SiH2Cl2 adsorbed on α-cristobalite SiO2(101) with 2.4 × 10¹⁴ OSiMe3 and 2.4 × 10¹⁴ OH per cm² (coverage 0.61 per nm², intact) was studied in CCSD(T)-corrected RPA+rSE//r2SCAN+rVV10 (remark: not checked against measurements; distant slab atoms move, so it may depend on the cell's size; one of several forms of this termination), where its adsorption energy (negative if bound) equals -0.43 eV.

MoBr4 adsorbed on Mo(110) precovered with 5.3 I per nm² (1.12 nm² cell) was studied in optB88-vdW//rev-vdW-DF2 (remark: the same calculation in rev-vdW-DF2 missed its lab check on clean surfaces; the layer rearranges into a higher form than its reference, and a lower one may exist), where its adsorption energy (negative if bound) equals -2.97 eV.

Within RPBE-D3//r2SCAN+rVV10, PH3 adsorbed on Si(100)-(2×1), with one F on each dimer atom (coverage 0.85 per nm², intact) (remark: not checked against measurements) is found to have an adsorption energy (negative if bound) of -0.22 eV.

ZrCl4 adsorbed at the bare (-111) face of monoclinic HfO2 (coverage 0.76 per nm², intact) was studied in rev-vdW-DF2//r2SCAN+rVV10 (remark: not checked against measurements; partly dissociated, with a bond stretched by over 18%), where its adsorption energy (negative if bound) equals -2.93 eV.

MoOCl4 adsorbed at the bare (0001) face of α-Al2O3 (coverage 0.73 per nm², intact) was studied in rev-vdW-DF2//r2SCAN+rVV10 (remark: not checked against measurements; partly dissociated, with a bond stretched by over 18%; a bond of the surface opens), where its adsorption energy (negative if bound) equals -2.64 eV.

Within rev-vdW-DF2//r2SCAN+rVV10, SF6 adsorbed on bare GaN(10-10) (coverage 1.01 per nm², intact) (remark: not checked against measurements; at best metastable, as a reacted form is lower in r2SCAN+rVV10) is found to have an adsorption energy (negative if bound) of -0.22 eV.

RuO2 on Ru(10-15) was studied in RPBE//rev-vdW-DF2 (remark: the same calculation in rev-vdW-DF2 missed its lab check), where its adsorption energy (negative if bound) equals -5.17 eV and its formation energy (against Ru(s), H2O(g) and H2(g)) equals 0.10 eV.

SiH2(NHtBu)2 adsorbed on fluorinated wurtzite ZnO(10-10), with 11.9 F per nm² (coverage 0.50 per nm², intact) was studied in ωB97M-V//r2SCAN+rVV10 (remark: not checked against measurements; the surface is metastable, as it has a lower form; a bond of the surface opens), where its adsorption energy (negative if bound) equals -1.68 eV.

Cr(CO)6 on H-terminated Si0.5Ge0.5(100)-(2×1), with one H per dimer atom (coverage 0.82 per nm², intact) was studied in RPBE-D3//r2SCAN+rVV10 (remark: not checked against measurements; one random arrangement of the alloy), where its adsorption energy (negative if bound) equals -0.39 eV.

atomic N on the (0001) face of β-Si3N4 with 6.0 NH2 and 6.0 NH per nm² (coverage 0.67 per nm²) was studied in rev-vdW-DF2//r2SCAN+rVV10 (remark: not checked against measurements; at best metastable, as a reacted form is lower in r2SCAN+rVV10; a bond of the surface opens), where its adsorption energy (negative if bound) equals -1.70 eV and its adsorption energy (against half a free N2 molecule) equals 3.45 eV.

Within rev-vdW-DF2, SiI3N(CH3)2 on Si-terminated C54-TiSi2(111) (remark: this method missed its lab check) is found to have an adsorption energy (negative if bound) of -0.92 eV and a formation energy (against CH4(g), NH3(g), SiH4(g), HI(g) and H2(g)) of -1.58 eV.